formula & space group & system & method & result \\
\hline
Mg2Cu2SnGe & P-4m2 & - & r2SCAN+rVV10 & calculated density 5.61 g/cm3; formation energy with respect to competing phases 45 meV per atom; cohesive energy E$_c$ 3.39 eV/atom; Fermi-level density of states 0.33 per eV per atom \\
cubic In$_4$AsSe$_3$ & Pm$\bar{3}$m & (110) surface plane & DFT-r2SCAN & work function Φ 4.3 eV \\